{"compound": "cubic HfN", "space_group": "Fm-3m, no. 225", "system": "vacancy-assisted Sn migration, on the Hf sublattice, in a pair with one Hf vacancy", "method": "RPBE on r2SCAN geometries", "remark": "the same calculation in r2SCAN missed its lab check", "activation energy of diffusion at a fixed vacancy concentration [eV]": 3.33}
{"compound": "cubic PtAl2", "space_group": "Fm-3m, no. 225", "system": "vacancy-assisted Os migration, on the Al sublattice, in a pair with one Al vacancy", "method": "RPBE on r2SCAN geometries", "remark": "the same calculation in r2SCAN missed its lab check", "activation energy of diffusion at a fixed vacancy concentration [eV]": 1.46}
{"compound": "trigonal Ta2N", "space_group": "P-31m, no. 162", "system": "vacancy-assisted Zr migration, on the Ta sublattice, in a pair with one Ta vacancy", "method": "RPBE on r2SCAN geometries", "remark": "the same calculation in r2SCAN missed its lab check", "activation energy of diffusion at a fixed vacancy concentration [eV]": 3.43}
{"compound": "NbSi2", "space_group": "P6222", "system": "Li migration by the vacancy mechanism, on Si's site, paired with a vacancy of Si", "method": "DFT-r2SCAN", "remark": "this method missed its lab check", "activation energy of diffusion at a fixed vacancy concentration [eV]": 0.74}
{"compound": "hexagonal NbN", "space_group": "P-6m2, no. 187", "system": "vacancy-assisted Mn migration, on the N sublattice, in a pair with one N vacancy", "method": "PBEsol on r2SCAN geometries", "remark": "the same calculation in r2SCAN missed its lab check; an upper bound; a lower path may be missing", "activation energy of diffusion at a fixed vacancy concentration [eV]": 2.53}
{"compound": "ZrSi2", "space_group": "Cmcm", "system": "Al migration by the vacancy mechanism, on Si's site, paired with a vacancy of Si, axes c < a < b", "method": "PBEsol on r2SCAN geometries", "remark": "the same calculation in r2SCAN missed its lab check", "activation energy of diffusion at a fixed vacancy concentration [eV]": 1.24}
{"compound": "orthorhombic TiSi", "space_group": "Pnma, no. 62", "system": "vacancy-assisted Sb migration, on the Si site, paired with a V_Si, axes b < c < a", "method": "optB86b-vdW on r2SCAN geometries", "remark": "the same calculation in r2SCAN missed its lab check", "activation energy of diffusion at a fixed vacancy concentration [eV]": 2.79}
{"compound": "cubic AuAl2", "space_group": "Fm-3m, no. 225", "system": "vacancy-assisted Ti migration, on the Al sublattice, in a pair with one Al vacancy", "method": "optB86b-vdW on r2SCAN geometries", "remark": "the same calculation in r2SCAN missed its lab check", "activation energy of diffusion at a fixed vacancy concentration [eV]": 0.96}
{"compound": "Ti3SiC2", "space_group": "P63/mmc", "system": "Mo migration by the vacancy mechanism, on Si's site, paired with a vacancy of Si", "method": "PBEsol on r2SCAN geometries", "remark": "the same calculation in r2SCAN missed its lab check", "activation energy of diffusion at a fixed vacancy concentration [eV]": 0.86}
{"compound": "orthorhombic MoN", "space_group": "Pnma, no. 62", "system": "vacancy-assisted In migration, on the Mo site, paired with a V_Mo, axes b < c < a", "method": "RPBE on r2SCAN geometries", "remark": "the same calculation in r2SCAN missed its lab check; the perfect host can distort, which makes this less sure; a structure wasn't relaxed in its final electronic state", "activation energy of diffusion at a fixed vacancy concentration [eV]": 2.24}
{"compound": "Ta2C", "space_group": "P-3m1", "system": "Y migration by the vacancy mechanism, on Ta's site, paired with a vacancy of Ta", "method": "PBEsol on r2SCAN geometries", "remark": "the same calculation in r2SCAN missed its lab check", "activation energy of diffusion at a fixed vacancy concentration [eV]": 2.98}